DFT results

Task: estimate the DFT (r2SCAN) result for CuPt-ordered In$_{0.5}$Al$_{0.5}$P (R3m) (at p = 2 GPa).
Answer: relative volume change -2.392 %

Task: estimate the PBEsol+D3(BJ) result for CsBaN3O6 (R3).
Answer: mean atomic volume 18.0 Å3/atom

Q: What does PET-MAD-S 1.6 (machine-learned potential) give for MgTiZnGa intermetallic (Pmmm) (remark: without LO-TO splitting)?
A: The highest optical phonon frequency at Γ is 319 cm-1.

Task: estimate the DFT (PBEsol) result for the francium thallium tantalum oxide FrTl$_2$TaO$_4$ (I$\bar{4}$2m).
Answer: mean atomic volume 22.3 Å3/atom

Q: What does DFT (PBEsol) give for InAl3P2As2 (P-4m2)?
A: The minimum optical phonon frequency ω$_{min}$ at the Γ point (imaginary modes negative) is 56.48 cm-1, the Tr(κ$_L$)/3 at 300 K is 16.41 W/m·K, the κ$_{lat}$ ⊥ c at 300 K is 19.69 W/m·K, the phonon thermal conductivity along the c-axis at 300 K is 9.859 W/m·K and the direction-averaged lattice contribution to the thermal conductivity at 300 K with every element isotopically pure is 16.43 W/m·K.

Q: What does PET-OMat-S (machine-learned potential) give for Ru3CN2 (Amm2) (remark: without LO-TO splitting)?
A: The highest optical phonon frequency at Γ is 681 cm-1.

Q: What does PBEsol+DMFT give for FeCo2Ga4 (I4/mmm)?
A: The maximum PM-phase persistent d-shell moment is 0.395 μB, the maximum instantaneous local moment of a d shell is 1.774 μB and the quasiparticle mass renormalisation is 1.563.

Task: estimate the DFT (PBEsol) result for TiPd$_2$ intermetallic (I4/mmm) (uniaxially strained by +3% along [100]).
Answer: mean atomic volume 14.8 Å3/atom

Q: What does hybrid DFT (HSE06) give for the tantalum niobium molybdenum phosphide TaNb$_2$MoP$_4$ (P3m1) (using the TaW$_2$MoP$_4$ cell parameters)?
A: The calculated bandgap energy is 0.00 eV.

Q: What does PBEsol+DMFT give for the cadmium manganese iodide Cd$_2$MnI$_6$ (P$\bar{3}$1m)?
A: The maximum PM-phase persistent d-shell moment is 4.868 μB and the maximum instantaneous local moment of a d shell is 4.881 μB.

Task: estimate the DFT (PBEsol) result for CuAuMnGeSe4 (I-4) (remark: doubtful: the cell and its end members may not have kept one structure).
Answer: alloy formation enthalpy from the I$\bar{4}$2m parent compounds Cu$_2$MnGeSe$_4$ and Au$_2$MnGeSe$_4$ -0.951 meV atom⁻¹

Q: What does DFT (r2SCAN) give for Lu2C3N6 (R32)?
A: The one-third of the trace of the high-frequency dielectric tensor is 3.649, the static refractive index n(0) averaged over directions is 1.910 and the birefringence (n$_e$ − n$_o$) is 0.589.

Task: estimate the DFT (PBEsol) result for Cd6HgSe3Te4 (R3m).
Answer: polycrystalline shear modulus in the Voigt-Reuss-Hill approximation 14.27 GPa, Young's modulus (Voigt–Reuss–Hill average) 38.71 GPa, c$_{11}$ 68.27 GPa, c$_{12}$ 35.36 GPa, c$_{13}$ 31.30 GPa and c$_{33}$ 72.19 GPa

Q: What does hybrid DFT (HSE06) give for full-Heusler TaFe2Al (Fm-3m) (+2.4% biaxial strain in the (110) plane)?
A: The calculated bandgap energy is 1.41 eV.

Q: What does DFT (r2SCAN) give for Cd$_3$Be$_2$S$_4$Se (R3m)?
A: The hole eff. mass (directional harmonic avg.) is 0.433 mₑ.

Task: estimate the hybrid DFT (HSE06) result for TiVW$_2$ intermetallic (Cmmm).
Answer: calculated bandgap energy 0.00 eV

Q: What does PET-OMat-S (machine-learned potential) give for ordered Nb$_{0.5}$Ta$_{0.5}$Mo$_2$ (Cmmm) (+4.5% shear, axes [100] and [001])?
A: The minimum optical phonon frequency ω$_{min}$ at the Γ point (imaginary modes negative) is 150.8 cm-1.

Task: estimate the DFT (PBEsol) result for the zirconium titanium germanide ZrTiGe (P$\bar{6}$2m).
Answer: minimum optical phonon frequency ω$_{min}$ at the Γ point (imaginary modes negative) 137.9 cm-1, ρ$_{ph}$(300 K) in the ab plane 82.83 μΩ-cm, 300 K lattice-scattering resistivity along c 17.48 μΩ-cm, λ$_{ep}$ 0.194 and electron mean free path λ (300 K) 6.718 nm

Q: What does optB88-vdW give for the strontium hafnium platinum oxide Sr$_2$HfPtO$_6$ (C2/m)?
A: The calculated minimum direct band gap is 1.837 eV.

Task: estimate the HSE12s result for Ta3Ir2NiZnAl2 (Amm2).
Answer: calculated bandgap energy 0.00 eV

Task: estimate the DFT (PBEsol) result for KNaTeBr$_6$ (P312) (uniaxially strained by -0.5% along [11$\bar{2}$0]).
Answer: E(ε) − E(0) 0.021 meV atom⁻¹ and σ$_{uniaxial}$ (tensile > 0) -0.038 GPa

Q: What does hybrid DFT (HSE06) give for the rubidium magnesium phosphide Rb$_4$MgP$_2$ (R$\bar{3}$m)?
A: The mean atomic volume is 41.3 Å3/atom.

Task: estimate the DFT (PBEsol) result for NbMoAs2 (P3m1).
Answer: lattice parameter a 3.336 Å, cell parameter along the c axis 13.63 Å, ρ$_{calc}$ 8.557 g cm⁻³ and average nearest-neighbor distance ⟨d$_{NN}$⟩ 2.562 Å

Task: estimate the DFT (PBEsol) result for the indium vanadium oxide InVO$_4$ (Cmcm).
Answer: Debye temperature from elastic constants 416.3 K